We ran r²SCAN on Nb<sub>2</sub>Se<sub>3</sub> [P2<sub>1</sub>/m, no. 11] and found that its density of electronic states g(E) within roughly 0.4 eV on either side of the Fermi level is 0.456 states/eV per atom.

We ran GGA-PBEsol on Er<sub>2</sub>B<sub>3</sub>C<sub>2</sub> [Cmmm, no. 65] and found that its density of electronic states g(E) within roughly 0.4 eV on either side of the Fermi level is 1.348 states/eV per atom, its spin polarization near E<sub>F</sub> is -77.07 % and its maximum local spin moment is 2.620 Bohr magnetons.

We ran HSE06+BSE on RbHSO<sub>3</sub> [P-1, no. 2] and found that its electron–hole binding energy of the lowest direct excitonic state is 2.272 eV, its lowest bright exciton energy is 4.402 eV and its index of refraction at 589 nm (excitons included) is 1.678.

When Al2SbAs [Cmmm] (1 + 1 superlattice) is calculated with PET-OMAD-S (machine-learned potential), the formation energy is -0.2 eV/atom.

When CoPdSi<sub>2</sub> [Pmn2<sub>1</sub>, no. 31] (2/2 superlattice) is calculated with r²SCAN, the formation energy is -0.5 eV/atom.

We ran MS-PBEl on Mn<sub>2</sub>C [I4/mcm, no. 140] and found that its spin polarization near E<sub>F</sub> is 19.56 % and its maximum local spin moment is 1.128 Bohr magnetons.

When MnFeCo [Cmmm, no. 65] (1/1 superlattice) is calculated with DFT-LDA, the net magnetic moment μ is 1.8 μB per atom.

We ran r²SCAN on Zr<sub>2</sub>Ti<sub>2</sub>Ag [Cmmm, no. 65] (1/1 superlattice) and found that its density of electronic states g(E) within roughly 0.4 eV on either side of the Fermi level is 1.072 states/eV per atom.

We ran r²SCAN on Nb<sub>2</sub>AgRuIr<sub>2</sub>Cu<sub>2</sub> [Pmmm, no. 47] (1/1 superlattice) and found that its density of electronic states g(E) within roughly 0.4 eV on either side of the Fermi level is 0.588 states/eV per atom.

We ran HSE on ScZrP<sub>2</sub> [R-3m, no. 166] (remark: doubtful: it includes the strain energy of another functional's geometry) and found that its formation energy is -1.6 eV/atom.

When Zn2SeS [P-4m2] (4 + 4 superlattice) is calculated with GGA-PBEsol, the hole effective mass (harmonic mean over directions) is 0.346 m0.

When Mo<sub>2</sub>RhCo [P4/mmm, no. 123] is calculated with r2SCAN+rVV10, the atomic volume is 13 Å³/atom.

We ran vdW-DF-cx on In<sub>4</sub>AlBP<sub>2</sub>Bi<sub>4</sub> [C222, no. 21] (1/1 superlattice) (remark: doubtful: it includes the strain energy of another functional's geometry) and found that its formation energy is 0.2 eV/atom.

When HfTiSeTe<sub>3</sub> [Pm, no. 6] is calculated with rev-vdW-DF2, the atomic volume is 27 Å³/atom.

When KRbCu<sub>2</sub>C<sub>4</sub> [P4/mmm, no. 123] (2/2 superlattice) is calculated with HSE, the formation energy is 0.2 eV/atom.

We ran SevenNet-l3i5 (machine-learned potential) on Ta<sub>2</sub>Pd [I4/mcm, no. 140] and found that its atomic volume is 18 Å³/atom.